Crystal, Space group, Case, Method, Result
HfNbNiGe2, C2/m, "Cu substituting for Ni, 1 in 6", DFT-PBEsol, DOS near EF (about ±0.4 eV) 0.479 states/eV per atom
K4InBr5, I4/m, -, DFT-PBEsol, elastic stiffness constant C13 5.45 GPa; elastic stiffness constant C33 38.91 GPa; elastic stiffness constant C44 4.33 GPa; Poisson's ratio (Hill) 0.299; polycrystalline longitudinal elastic wave velocity vl 2.899 km/s; shear sound speed (polycrystalline) 1.553 km/s